## Cu$_{4}$IrO$_{4}$ (#25)
r2SCAN results
remark: the magnetic order is undecided
J$_{s}$: 0.01 T
absolute DOS spin polarization at E$_{F}$: 10 %

## KSrTiRuO6 (F-43m)
r2SCANh results
J$_{s}$: 0.00 T

## nickel(II) chromite (#74)
r2SCAN+U results
remark: the magnetic order is undecided
J$_{s}$: 0.00 T
ferromagnetic stabilization energy relative to the lowest competing magnetic order: -50 meV per magnetic atom
observed: NiCr2O4 (spinel, Fd-3m): saturation moment per atom 0.0471 μB

## NiB$_{2}$ (#191)
r2SCAN results
J$_{s}$: 0.58 T
ferromagnetic stabilization energy relative to the lowest competing magnetic order: 39 meV per magnetic atom

## Ca$_{11}$La$_{3}$Sm$_{2}$O$_{14}$ (#99)
r2SCAN0 results
remark: 4f moments left out
J$_{s}$: 0.01 T

## FeIr3 (I4/mmm)
r2SCAN results
J$_{s}$: 0.75 T
absolute DOS spin polarization at E$_{F}$: 1 %
ferromagnetic stabilization energy relative to the lowest competing magnetic order: 5 meV per magnetic atom

## Ba$_{5}$Ir$_{2}$O$_{10}$ (#20)
r2SCAN results
J$_{s}$: 0.00 T
ferromagnetic stabilization energy relative to the lowest competing magnetic order: -20 meV per magnetic atom

## rock-salt CoO (Fm-3m)
r2SCAN+U results
J$_{s}$: 0.00 T
ferromagnetic stabilization energy relative to the lowest competing magnetic order: -69.2 meV per magnetic atom